breaking of a residual Si–Cl bond in SiO2 (modeled as a Si(OSiH3)2(OH)-Cl cluster) by OH⁻ in water, 3 extra explicit H2O, [etchant] = 1 M, direct route, no adduct
functional: PBE0-D3(BJ)/SMD//B3LYP-D4
remark: this method missed its lab check
ΔG‡ at 25 °C (maximum rise in G from the reactants or any prior minimum): 53.6 kJ mol⁻¹
log10(k_Eyring/s⁻¹) per bond at 25 °C with 1 mol/L etchant: 3.4

aqueous cleavage of the Sb-O bond of Sb(OH)2-OSb(OH)2 (a cluster model of the native oxide of a III-V compound of Sb) by HCl, 1 M pre-complexed etchant, +3 explicit H2O, associative route
functional: ωB97M-V/C-PCM//B3LYP-D4
remark: this method missed its lab check
activation free energy at 25 °C (largest rise from the reactants or any earlier minimum, on or off the pathway): 23.5 kJ mol⁻¹
log10 of the Eyring rate constant per bond (s⁻¹) at 25 °C and 1 M preassociated etchant: 8.7

OH⁻ attack on a Si(OH)3-OSi(OH)3 cluster representing SiO2 with Si–O bond rupture in aqueous medium, no further explicit waters, etchant at 1 mol/L, associative path
functional: PBE0-D3(BJ)/SMD//B3LYP-D4
remark: this method missed its lab check; with so few waters the separated reactants lie too high, so the etchant seems too reactive
ΔG‡ at 25 °C (maximum rise in G from the reactants or any prior minimum): 41.9 kJ mol⁻¹
log10(k_Eyring/s⁻¹) per bond at 25 °C with 1 mol/L etchant: 5.5

HF2⁻ attack on a Zr(OH)2F-OZr(OH)3 cluster representing ZrO2 with Zr–O bond rupture in aqueous medium, with 3 extra explicit water molecules and 1 M etchant, route where the new group first attaches to the metal
functional: ωB97M-V/SMD//B3LYP-D4
remark: this method missed its lab check; the metal has fewer neighbors than in many solids, so may react far more easily than its film; the metal may hold too few waters; ωB97M-V's barriers on metals are below measured ones; forms with a further bridge, which can be much lower, were left out
ΔG‡ at 25 °C (maximum rise in G from the reactants or any prior minimum): 57.3 kJ mol⁻¹
log10(k_Eyring/s⁻¹) per bond at 25 °C with 1 mol/L etchant: 2.8

aqueous cleavage of the Al-N bond of [Al(OH)3-NH2]⁻ (a cluster model of AlN in an alkali) by water, hydrolysis in pure water, 3 additional explicit water molecules
functional: LC-ωPBE-D3(BJ)/SMD//B3LYP-D4
remark: this method missed its lab check; the metal has fewer neighbors than in many solids, so may react far more easily than its film; the metal may hold too few waters; ωB97M-V's barriers on metals are below measured ones
ΔG‡ at 25 °C (maximum rise in G from the reactants or any prior minimum): 8.0 kJ mol⁻¹
base-10 logarithm of the per-bond Eyring rate (s⁻¹) in neat water at 25 °C: 11.4

SiH2(OH)-GeH3 + H2O2 reaction in water (Si–Ge bond oxidation, cluster model of SiGe), reactants plus 3 explicit H2O, etchant conc. 1 M, multistep oxidative route
functional: ωB97M-V/SMD//B3LYP-D4
remark: this method missed its lab check; ωB97M-V's barriers for Ge and SiGe are far above those from measured etch rates
ΔG‡ at 25 °C (maximum rise in G from the reactants or any prior minimum): 89.5 kJ mol⁻¹
log10(k_Eyring/s⁻¹) per bond at 25 °C with 1 mol/L etchant: -2.9
base-10 logarithm of the second-order rate constant per bond in L/(mol·s) from the Eyring equation at 25 °C and infinite dilution: -2.9

the aqueous cleavage of the Ge-O bond of GeCl3-OGeH3 (a cluster model of GeO2) by HCl, 3 further explicit waters, etchant at 1 mol/L, its parts already together, an alternative to the lowest path found, associative path
functional: r²SCAN-D4/SMD//B3LYP-D4
remark: this method missed its lab check
ΔG‡ at 25 °C (maximum rise in G from the reactants or any prior minimum): 55.2 kJ mol⁻¹

aqueous cleavage of the Si-O bond of Si(OCH3)2(CH=CH2)-OCH3 by acid hydrolysis with H3O⁺, explicit solvation by 3 further H2O, 1 mol dm⁻³ etchant, by an associative mechanism
functional: ωB97M-V/C-PCM//B3LYP-D4
remark: this method missed its lab check; probably too high, as the hydronium must stay beside the bond
ΔG‡ at 25 °C (maximum rise in G from the reactants or any prior minimum): 77.7 kJ mol⁻¹
log10(k_Eyring/s⁻¹) per bond at 25 °C with 1 mol/L etchant: -0.8